Simulation summary

formula	system	functional	remark	result
amorphous HfO2 with no terminating surface groups	inhibitor layer of (dimethylamino)trimethylsilane (bound by SiMe3(NMe2) → SiC3H9* + C2H6N*), 1.19 nm² cell	HSE06-D3(BJ)//r2SCAN+rVV10	r2SCAN+rVV10 missed its lab check on layers' densities and losses; one more molecule would fit; one patch of a glass that a learned potential made; sensitive to the site	saturation coverage θ_sat (filled until no sites remain or further molecules gain over 0.8 eV less than the first) 0.8 molecules per nm²
O-site N dopant in a-InGaZnO4 (270 K/ps quench)	at an O site originally bonded to Ga at 1.88 Å, In at 2.08 Å, Zn at 2.28 Å, In at 2.36 Å	r²SCAN	a learned potential made the glass; not checked against measurements, and a related check on crystals missed; one site in one model; includes a lasting rearrangement of the glass	transition level ε(+1/-1) measured from the VBM 0.50 eV
the gas-phase dissociation Mn(CO)5⁻ → Mn(CO)4⁻ + CO	-	ωB97M-V//ωB97X-D3(BJ)	not checked against measurements; the double hybrid and the other functionals disagree	dissociation energy (T = 0 K) 2.00 eV
SrTiO3 (perovskite, 4 f.u.) with Ti-for-Sr substitution (×1) and Sr vacancy (×1)	lowest arrangement found, stress-free, space group P1, pseudocubic axes a ≤ b ≤ c, single domain at 0 K and fixed strain	r2SCAN+rVV10 with its own Born charges and ε∞	this method missed its lab check; omits the quantum motion that keeps real SrTiO3 non-polar	static k-value in the a direction 25.0; b-axis static dielectric constant 30.4; c-axis static κ 15.3